Simulation summary

gaseous Ir(acac)2⁺ (triplet, cation of: bis(acetylacetonato)iridium) was studied in ωB97M-V//ωB97X-D3(BJ) (remark: the singlet is spin-contaminated, so the true gap is probably about twice this), where its S–T gap E_singlet − E_triplet (without ZPVE) equals 0.19 eV.